RbAg3O2 [No. 164] / MACE-MPA-0 (machine-learned potential) / energy of formation -0.46 eV per atom
CdZnSe2 [R-3m] / vdW-DF-C09 (remark: doubtful: it includes the strain energy of another functional's geometry) / energy of formation -0.47 eV per atom
ordered Hf0.5Zr0.5O2 [No. 115] / LDA (remark: doubtful: it includes the strain energy of another functional's geometry) / energy of formation -3.93 eV per atom
Ga4TeSe2S [No. 156] / PBE+D3(BJ) / energy of formation -0.50 eV per atom
Ca6GaN5 [No. 193] / PBEsol+D3 (remark: doubtful: it includes the strain energy of another functional's geometry) / energy of formation -1.20 eV per atom
CdAg2 [No. 227] / MACE-MPA-0 (machine-learned potential) / energy of formation 0.03 eV per atom
Ni2GaSb [Pmn21] / GGA-PBEsol / energy of formation -0.29 eV per atom
ZrPtP2I2 [No. 6] / vdW-DF-cx (remark: doubtful: it includes the strain energy of another functional's geometry) / energy of formation -0.65 eV per atom
Co2CuAl [No. 123] / PW91 (remark: doubtful: it includes the strain energy of another functional's geometry) / energy of formation -0.11 eV per atom
ordered MgS0.6Se0.4 [No. 160] / PET-OMat-S (machine-learned potential) / energy of formation -1.34 eV per atom
LaNi3In2 [No. 189] / GGA-PBE / energy of formation -0.32 eV per atom
Ba2CaAs2 [Cmc21] / GGA-PBEsol / energy of formation -1.15 eV per atom
BaPbZrHfO6 [No. 47] / GGA-PBEsol / energy of formation -3.01 eV per atom
Pt2Pd2GeSi3 [No. 6] / GGA-PBE / energy of formation -0.54 eV per atom
Hf5TiC2N4 [No. 164] / GGA-PBE / energy of formation -1.61 eV per atom
Ru2Pd2GeSi3 [No. 6] / LDA (remark: doubtful: it includes the strain energy of another functional's geometry) / energy of formation -0.58 eV per atom